crystal  symmetry  system  functional  remark  result
Al2AsGa3N4  R3m  -  r2SCAN+SOC  doubtful  N(E) within ~0.2 eV of E_F 0.113 states/eV per atom
Pb2Si3C4Ge  P3m1  +1.5% biaxial strain in the (0001) plane  r2SCAN+rVV10  -  N(E) within ~0.2 eV of E_F 0.155 states/eV per atom
PbSiBi2  R3m  on the lattice of PbSiSb2  DFT (LDA)  -  N(E) within ~0.2 eV of E_F 0.428 states/eV per atom; average v_F 6.274 10⁵ m/s
IrPdPt2Si4  Pm  fixed Pt2PdNiSi4 cell  DFT-PBE  -  N(E) within ~0.2 eV of E_F 0.236 states/eV per atom
Fe4Mn3Ni  C2/m  -  DFT-PBE  doubtful  N(E) within ~0.2 eV of E_F 1.180 states/eV per atom; DOS spin polarization near E_F 12.97 %; maximum site-projected spin moment 2.385 μB
InN4V3  Pm-3m  -  DFT (LDA)  not the ground state  N(E) within ~0.2 eV of E_F 0.903 states/eV per atom; DOS spin polarization near E_F 42.32 %; maximum site-projected spin moment 0.785 μB
C3Hf3PbSn  P3m1  P = 6 GPa  LAK  -  N(E) within ~0.2 eV of E_F 0.179 states/eV per atom
L10 PtZn  -  ε_biax = +1% in the (001) plane  WC  -  N(E) within ~0.2 eV of E_F 0.210 states/eV per atom; average v_F 11.19 10⁵ m/s
ordered Sn0.1Si0.4Ge0.5  R3m  -2.25% (0001) biaxial strain, out-of-plane dimension fixed  DFT-PBE  -  N(E) within ~0.2 eV of E_F 0.082 states/eV per atom
Sn3Sb5  P4mm  -  DFT-PBE  -  N(E) within ~0.2 eV of E_F 0.277 states/eV per atom
NiAs-type PdSb  -  fixed TiSb cell  DFT (LDA)  -  N(E) within ~0.2 eV of E_F 0.457 states/eV per atom; average v_F 8.184 10⁵ m/s
Al5CoNi4  P4/mmm  uniaxial strain ∥ [100]: +0.5%  DFT-PBEsol  -  N(E) within ~0.2 eV of E_F 0.473 states/eV per atom; strain energy per atom 0.163 meV atom⁻¹; σ (uniaxial, tension positive) 0.750 GPa
ordered Mo0.5W0.5Se3  P4mm  -  DFT-PBEsol  doubtful  N(E) within ~0.2 eV of E_F 0.344 states/eV per atom
ordered Nb1.5Ta1.5Al  R32  fixed Nb3Mo3Al2 cell  DFT-r2SCAN  -  N(E) within ~0.2 eV of E_F 1.206 states/eV per atom
AgCuInPt  Pmmm  -  DFT-PBEsol  -  N(E) within ~0.2 eV of E_F 0.378 states/eV per atom; average v_F 7.802 10⁵ m/s
MnNiSeTe  P3m1  -  DFT-PBE  -  N(E) within ~0.2 eV of E_F 0.474 states/eV per atom; average v_F 3.959 10⁵ m/s; DOS spin polarization near E_F 37.39 %; maximum site-projected spin moment 3.598 μB